We ran DFT-PBEsol on tetragonal Ca2MnCoO6 [P4/mmm] and found that its formation energy is -2.06 eV/atom.

We ran PBE+U on NaLi2VF6 [P21/c] and found that its formation energy is -3.18 eV/atom.